Simulation summary

AgAlMg₂S₄ (I4̄) by r2SCAN → density 2.95 g/cm³, energy above competing phases 24 meV/atom, cohesive energy 3.98 eV/atom
AsTe₂Zn₃ (Cmc2₁) by r2SCAN+rVV10 → energy of formation -0.3 eV/atom
hexagonal InGaO3 (P63/mmc) by r2SCAN → shear modulus 83 GPa, Young's modulus 219 GPa
NaSiB3 (R-3m) by r2SCAN → bulk modulus 112 GPa
GeMo₄Nb₂S₁₂(010) slab (Pnnm), against: TiO2 by HSE06, as a correction to r2SCAN → ionisation energy by HSE06 5.29 eV, electron affinity by HSE06 4.11 eV
Ni4Zn2AlGe (I4/mmm) by r2SCAN → shear modulus 47 GPa, Young's modulus 129 GPa
IrMgSi (Pnma) by r2SCAN → bulk modulus 160 GPa
Fe₄MnPSe₄ (P2/c) by r2SCAN → density 4.70 g/cm³, cohesive energy 3.94 eV/atom
Ba₃₈Bi₁₆LaMoO₁₆ (I4/mmm) by r2SCAN+rVV10 → shear modulus 18 GPa, Young's modulus 47 GPa
AsFe₂NiTe₂(001) slab (P2₁/m) by r2SCAN → adsorption energy of OH by r2SCAN 1.42 eV
Ga₂SbY₂ (R3̄m) by r2SCAN → shear modulus 48 GPa, Young's modulus 118 GPa
Hf₂O₆Th (P3̄1m) by r2SCAN → bulk modulus 176 GPa